DFT results

Within GGA-PBEsol, SrSF6 (No. 5) (fixed BaSF6 cell) is found to have a static dielectric constant κ of 11.3.

BaSrB2Se5 (No. 1) (fixed BaSrB2S5 cell) was studied in r2SCAN meta-GGA, where its static dielectric constant κ equals 8.3.

Within r2SCAN meta-GGA, RaSe2 (No. 15) (remark: doubtful) is found to have a static dielectric constant κ of 10.1.

As measured, unstrained La(Mg0.5Ti0.5)O3 (alloy, cubic) has a static permittivity of 26.5. MgLa2TiO6 (No. 12) (ε_[001] = +1.2%, uniaxial) was studied in GGA-PBEsol, where its static dielectric constant κ equals 37.9.

β-HfMo2O8 (C2/c) (+2% biaxial strain in the (001) plane) was studied in r2SCAN meta-GGA, where its static dielectric constant κ equals 13.6.

BaMgS2O8 (R-3) (+2.4% biaxial strain in the (10-10) plane) was studied in GGA-PBEsol, where its static dielectric constant κ equals 9.3.

Sc2PbTiO6 (No. 146) (ε_biax = +3.6% in the (0001) plane) was studied in r2SCAN meta-GGA, where its static dielectric constant κ equals 40.5.

CuPbAsO4 (No. 2) (ε_biax = +0.75% in the (001) plane) was studied in GGA-PBEsol (remark: doubtful: a label or description may not fit the structure that was computed), where its static dielectric constant κ equals 14.0.

Within r2SCAN meta-GGA, MgPbF6 (Fm-3m) is found to have a static dielectric constant κ of 5.4.

Within r2SCAN meta-GGA, As2O2S (No. 15) (remark: doubtful: it relaxed to a cell whose proportions differ from the given one's by over 8%) is found to have a static dielectric constant κ of 9.0.

Measurements on LaTiTaO6 (phase not stated) find a static permittivity of 24.4 (ceramic, microwave frequency). Within r2SCAN+D3(BJ)-ATM, LaTiTaO6 (No. 163) is found to have a static dielectric constant κ of 31.1.

Within GGA-PBEsol, BaTiV2O8 (No. 164) is found to have a static dielectric constant κ of 20.9.